DFT results

Task: estimate the DFT-r2SCAN result for AlAg2Mg3Y3 (space group P-62m).
Answer: average Bader charge of Y 1.54 e, average Bader charge of Mg 1.26 e, average Bader charge of Ag -2.60 e and average Bader charge of Al -3.21 e

Q: What does DFT-r2SCAN give for Al2Eu2CaGe4 (space group C2/m)?
A: The average Bader charge of Ca is 1.41 e, the average Bader charge of Eu is 1.23 e, the average Bader charge of Al is 1.53 e and the average Bader charge of Ge is -1.73 e.

Q: What does r2SCAN+rVV10 give for C14H12Br2O6Zn (space group C2/c)?
A: The average Bader charge of Zn is 1.41 e, the average Bader charge of H is 0.28 e, the average Bader charge of C is 0.22 e, the average Bader charge of O is -1.27 e and the average Bader charge of Br is -0.08 e.

Q: What does DFT-r2SCAN give for Ga3PdSc2 (space group Fmmm)?
A: The average Bader charge of Sc is 1.54 e, the average Bader charge of Pd is -1.30 e and the average Bader charge of Ga is -0.59 e.

Task: estimate the r2SCAN+rVV10 result for NH4BAsO4F (space group Cc).
Answer: average Bader charge of N -1.16 e, average Bader charge of H 0.50 e, average Bader charge of B 2.46 e, average Bader charge of As 2.86 e, average Bader charge of O -1.33 e and average Bader charge of F -0.86 e

Q: What does DFT-r2SCAN give for ZnFe4Ti3 (space group P4/mmm)?
A: The average Bader charge of Ti is 1.20 e, the average Bader charge of Fe is -0.84 e and the average Bader charge of Zn is -0.22 e.

Task: estimate the DFT-r2SCAN result for Sn12InAu4 (space group Im-3).
Answer: average Bader charge of Au -1.01 e, average Bader charge of In 0.39 e and average Bader charge of Sn 0.30 e

Q: What does r2SCAN+rVV10 give for Bi2KRb2 (space group C2/c)?
A: The average Bader charge of Rb is 0.70 e, the average Bader charge of K is 0.74 e and the average Bader charge of Bi is -1.07 e.